First-principles data

compound	space group	method	distance to the next valence band [eV]
Rb2YNpO6	No. 225	r2SCAN	0.00
C16H28N2O16S2	P-1	r2SCAN+rVV10	0.12